Computed values

Compound	Symmetry	System	Functional	Remark	Result
LiBeSb	P63mc	at 300 K	DFT (r2SCAN)	-	lattice thermal conductivity 9.4 W/(m K); isotopically pure κ_ph 9.6 W/(m K); lattice thermal conductivity at a grain size of 100 nm 6.1 W/(m K); phonon thermal diffusivity D_ph 4.5 mm²/s; constant-volume volumetric heat capacity ρc_v 2.09 MJ/(m³ K); anharmonic phonon linewidth as a percentage of phonon frequency (weighted by heat capacity) 2.2
UP2S7	Fddd	at 300 K	r2SCAN+rVV10	-	lattice thermal conductivity κ_L in the a direction 0.87 W/(m K); b-axis lattice thermal conductivity 1.4 W/(m K); lattice part of the thermal conductivity along c 2.1 W/(m K)
InLa5S8	No. 82	at T = 300 K	DFT (r2SCAN)	-	lattice thermal conductivity 1.1 W/(m K); isotopically pure κ_ph 1.1 W/(m K); lattice thermal conductivity at a grain size of 100 nm 0.91 W/(m K); phonon thermal diffusivity D_ph 0.71 mm²/s; constant-volume volumetric heat capacity ρc_v 1.60 MJ/(m³ K); anharmonic phonon linewidth as a percentage of phonon frequency (weighted by heat capacity) 3.3
cesium hexatantalate (Cs8Ta6O19)	No. 87	at T = 300 K	DFT (r2SCAN)	-	lattice thermal conductivity κ_L in the a direction 0.51 W/(m K); b-axis lattice thermal conductivity 0.51 W/(m K); lattice part of the thermal conductivity along c 0.50 W/(m K)
Cr4AlS8	No. 216	at T = 600 K	DFT (r2SCAN)	metallic, and in good metals electrons carry most of the heat; the lattice part leaves out scattering by electrons, so may be too high	lattice thermal conductivity 2.7 W/(m K); isotopically pure κ_ph 2.7 W/(m K); lattice thermal conductivity at a grain size of 100 nm 2.1 W/(m K); phonon thermal diffusivity D_ph 1.3 mm²/s; constant-volume volumetric heat capacity ρc_v 2.16 MJ/(m³ K); anharmonic phonon linewidth as a percentage of phonon frequency (weighted by heat capacity) 2.2
RhGaMgO4	No. 91	at T = 300 K	DFT (r2SCAN)	-	lattice thermal conductivity κ_L in the a direction 32 W/(m K); b-axis lattice thermal conductivity 32 W/(m K); lattice part of the thermal conductivity along c 32 W/(m K)
BeZnS2	No. 156	at T = 600 K	DFT (r2SCAN)	-	lattice thermal conductivity κ_L in the a direction 13 W/(m K); b-axis lattice thermal conductivity 13 W/(m K); lattice part of the thermal conductivity along c 10 W/(m K)
Cu2CdIn2Se5	Cm	at 300 K	r2SCAN+rVV10	-	lattice thermal conductivity 4.5 W/(m K); isotopically pure κ_ph 4.5 W/(m K); lattice thermal conductivity at a grain size of 100 nm 2.1 W/(m K); phonon thermal diffusivity D_ph 2.8 mm²/s; constant-volume volumetric heat capacity ρc_v 1.59 MJ/(m³ K); anharmonic phonon linewidth as a percentage of phonon frequency (weighted by heat capacity) 3.7
Ho2O2S	P-3m1	at 300 K	DFT (r2SCAN)	-	lattice thermal conductivity 16 W/(m K); isotopically pure κ_ph 16 W/(m K); lattice thermal conductivity at a grain size of 100 nm 8.9 W/(m K); phonon thermal diffusivity D_ph 7.4 mm²/s; constant-volume volumetric heat capacity ρc_v 2.18 MJ/(m³ K); anharmonic phonon linewidth as a percentage of phonon frequency (weighted by heat capacity) 1.1
HgAgAsS3	No. 9	at T = 300 K	DFT (r2SCAN)	-	lattice thermal conductivity κ_L in the a direction 0.39 W/(m K); b-axis lattice thermal conductivity 0.37 W/(m K); lattice part of the thermal conductivity along c 0.34 W/(m K)
alpha-nickel molybdate	No. 12	at T = 600 K	r2SCAN+U	-	lattice thermal conductivity 2.7 W/(m K); isotopically pure κ_ph 2.7 W/(m K); lattice thermal conductivity at a grain size of 100 nm 2.2 W/(m K); phonon thermal diffusivity D_ph 0.88 mm²/s; constant-volume volumetric heat capacity ρc_v 3.06 MJ/(m³ K); anharmonic phonon linewidth as a percentage of phonon frequency (weighted by heat capacity) 4.6
ZnTeO4	C2/c	at 600 K	DFT (r2SCAN)	-	lattice thermal conductivity 2.9 W/(m K); isotopically pure κ_ph 2.9 W/(m K); lattice thermal conductivity at a grain size of 100 nm 2.4 W/(m K); phonon thermal diffusivity D_ph 1.0 mm²/s; constant-volume volumetric heat capacity ρc_v 2.86 MJ/(m³ K); anharmonic phonon linewidth as a percentage of phonon frequency (weighted by heat capacity) 5.2
AlScLa2S6	No. 14	at T = 300 K	DFT (r2SCAN)	-	lattice thermal conductivity κ_L in the a direction 2.1 W/(m K); b-axis lattice thermal conductivity 2.3 W/(m K); lattice part of the thermal conductivity along c 2.5 W/(m K)
CuBa2F6	No. 64	at T = 300 K	DFT (r2SCAN)	-	lattice thermal conductivity κ_L in the a direction 0.74 W/(m K); b-axis lattice thermal conductivity 1.1 W/(m K); lattice part of the thermal conductivity along c 1.0 W/(m K)
Ta2ThO7	No. 12	at T = 300 K	DFT (r2SCAN)	-	lattice thermal conductivity 2.9 W/(m K); isotopically pure κ_ph 2.9 W/(m K); lattice thermal conductivity at a grain size of 100 nm 2.5 W/(m K); phonon thermal diffusivity D_ph 1.2 mm²/s; constant-volume volumetric heat capacity ρc_v 2.51 MJ/(m³ K); anharmonic phonon linewidth as a percentage of phonon frequency (weighted by heat capacity) 5.2
lithium tungsten oxide (Li2WO4)	No. 148	at T = 600 K	DFT (r2SCAN)	-	lattice thermal conductivity κ_L in the a direction 1.6 W/(m K); b-axis lattice thermal conductivity 1.6 W/(m K); lattice part of the thermal conductivity along c 2.1 W/(m K)